Q: What does HSE06 give for Ga_As near the interface of Al2O3-capped, cation-terminated In0.5Ga0.5As(001) (4.7 Å into the In0.5Ga0.5As from interface 2, the lower cation-terminated (001) face of In0.5Ga0.5As against Al2O3, at a site bonded to 2 Ga + 2 In) (remark: one site in one model)?
A: The net magnetic moment (spin only) in charge state +2 is 0.00 Bohr magnetons, the nearest-neighbour distance of the Ga atom (Ga–As), q = +2 is 2.535 Å and the intrinsic atomic orbital (IAO) partial charge of Ga in charge state +2 is -0.09 e.

Q: What does harmonic transition-state theory on RPBE//rev-vdW-DF2 give for SiH3Br* → SiH2Br* + H* on the Sc/Si-terminated ScSi(010) surface (lattice constants c < a < b) (remark: a bond is so stretched that an adsorbate may be little more than its pieces; it probably has a faster way to split; no saddle was found on the path)?
A: The log10 of the reverse reaction rate per site in s⁻¹ at unit coverages and 300 °C is 7.4.

Q: What does RPBE on r2SCAN geometries give for vacancy-mediated migration of Ca in TaB2 (space group No. 191) (on Ta's site, paired with a vacancy of Ta) (remark: not checked against measurements; activation energies built on it missed their lab check)?
A: The activation energy for migration within the (001) plane is 6.19 eV, the upper bound on the migration barrier for three-dimensional diffusion is 8.83 eV and the highest transition-state energy among the impurity hops, referenced to the ground-state impurity–vacancy complex is 4.71 eV.

Task: estimate the r2SCAN result for the 3C polytype of SiC (F-43m) with sulfur substituting for 3.12% of the carbon at a dopant density of 1.5×10²¹ cm⁻³ (periodic array of neutral dopants, at the undoped r2SCAN lattice, no spin-orbit coupling) (remark: the same calculation in HSE06 missed its lab check).
Answer: theoretical shift in band-gap energy when the undoped host is given as many electrons, balanced by a uniform positive background charge -0.027 eV, optical mass m_opt with the donors replaced by host atoms and jellium at the same free-electron count 0.411 m_0 and Drude plasma frequency of the pristine host with the same electron concentration and a uniform compensating background 3.18 eV

Task: estimate the r2SCAN+rVV10 result for the band of the bend of OH bonded to B and Hf (the higher in wavenumber of 2 such; one mode per cell) at the reacting site after the step B-O-H* + HfCl4 → B-O-HfCl3* + HCl (earlier: BCl3 binds at O-H and loses Cl as HCl, then H2O replaces the grafted group's Cl with OH, releasing HCl (twice)) on OH-terminated α-cristobalite SiO2(101) with 4.9 single Si-OH groups per nm² (1.6 nm² cell) (remark: the product may have lower forms).
Answer: weight of the assigned motion in the band 58 %

Task: estimate the r2SCAN result for interstitial O near the interface of SiO2 on the polar faces of GaN (0.2 Å into the GaN from interface 1, the Ga face, (0001), of GaN against SiO2, bonded to 2 Ga + 1 N at charge +2, bonded to 3 Ga at charge -2) (remark: one site in one model; shallow levels aren't counted).
Answer: stable charge state at the VBM of GaN 0.00 e and most stable defect charge when the Fermi energy is at the bottom of the GaN conduction band -2 e

Q: What does PBEsol ΔSCF on r2SCAN+rVV10 geometries give for an O atom (in a molecule with no bond to the surface; bonded to C and Hf) of intact adsorbed Hf(MeCp)2Me(OMe) on β-Si3N4(0001) with 6.0 NH2 and 6.0 NH per nm² (coverage 0.67 per nm²) (remark: its lab check passed, but had no case like this)?
A: The O 1s core-level binding energy (CLBE, from the surface's pre-adsorption vacuum level, aligned to one measured peak) is 535.51 eV.

Task: estimate the DD-PBE0 on HSE06 geometries result for the complex formed by Ca at the Zr position and a vacant O site in monoclinic ZrO2 (charge -1, spin 1/2, on the O site with 3 Zr at a mean 2.09 Å, about C1 symmetry, nucleus: O with 2 Zr at 1.99 to 2.03 Å and 1 Ca at 2.29 Å, 3.68 Å from the atom with the most spin).
Answer: isotropic hyperfine parameter a for ¹⁷O -6.45 MHz, axial component of the ¹⁷O hyperfine tensor, (A∥ − A_iso)/2 -1.54 MHz, ¹⁷O nuclear quadrupole coupling e²Qq/h 1.39 MHz and spin density integrated over the atom's Voronoi cell 0.022 electrons